Calculated properties

cubic Rb₆OSI₂ [Fm-3m, no. 225] was studied in r2SCAN+rVV10, where its electron effective mass equals 0.36 m₀.

C6H4N3Cl [P-1] was studied in r2SCAN+rVV10, where its electron effective mass equals 6.30 m₀.

monoclinic CdSn₂O₂BrCl [Cm, no. 8] was studied in r2SCAN+rVV10, where its electron effective mass equals 0.51 m₀.

cubic ZrOSe [P2₁3, no. 198] was studied in DFT-r2SCAN, where its electron effective mass equals 1.10 m₀.

K3TbY2S6 [C2/m] was studied in r2SCAN+rVV10, where its electron effective mass equals 0.56 m₀.

rhombohedral Pb₄Y₃BiO₁₄ [R-3m, no. 166] was studied in DFT-r2SCAN, where its electron effective mass equals 0.59 m₀.

Within DFT-r2SCAN, orthorhombic CaCuPu₂O₈ [Cmmm, no. 65] is found to have an electron effective mass of 2.00 m₀.

Bi3Zn2Ta3O14 [R-3m] was studied in DFT-r2SCAN, where its electron effective mass equals 0.52 m₀.

NaAuP2 [C2/c] was studied in DFT-r2SCAN, where its electron effective mass equals 0.37 m₀.

monoclinic K₃TlIn₂Cl₆ [C2/m, no. 12] was studied in r2SCAN+rVV10, where its electron effective mass equals 0.51 m₀.

Within DFT-r2SCAN, tetragonal SrEu₂Ti₂O₇ [I4/mmm, no. 139] is found to have an electron effective mass of 2.20 m₀.

monoclinic MgCo₂V₂O₈ [Pm, no. 6] was studied in r2SCAN+U, where its electron effective mass equals 4.00 m₀.

AgReCl4 [P-1] was studied in r2SCAN+rVV10, where its electron effective mass equals 4.20 m₀.

Within DFT-r2SCAN, orthorhombic Ca₃Ti₂O₇ [Cmc2₁, no. 36] is found to have an electron effective mass of 0.94 m₀.

Within r2SCAN+rVV10, cubic K₃SeF [Pm-3m, no. 221] is found to have an electron effective mass of 0.32 m₀.

BaSr4H10 [R-3m] was studied in DFT-r2SCAN, where its electron effective mass equals 0.61 m₀.

tetragonal CoFeAlO₄ [P4₁, no. 76] was studied in r2SCAN+U, where its electron effective mass equals 17.00 m₀.

sigma-Ni₂P₂O₇ was studied in r2SCAN+U, where its electron effective mass equals 16.00 m₀.

Within DFT-r2SCAN, rhombohedral PdTiF₆ [R-3, no. 148] is found to have an electron effective mass of 13.00 m₀.

orthorhombic Rb₂TiVS₄ [Fddd, no. 70] was studied in r2SCAN+rVV10, where its electron effective mass equals 2.20 m₀.

orthorhombic Ba₂LaAlS₅ [Cmc2₁, no. 36] was studied in r2SCAN+rVV10, where its electron effective mass equals 0.56 m₀.

Within DFT-HSE06, orthorhombic TiRu₇O₁₆ [Immm, no. 71] is found to have an electron effective mass of 0.66 m₀.

Within DFT-r2SCAN, trigonal CdThTeO₆ [P-31c, no. 163] is found to have an electron effective mass of 0.58 m₀.

Within DFT-r2SCAN, tetragonal Cs₄RhO₅ [I4, no. 79] is found to have an electron effective mass of 28.00 m₀.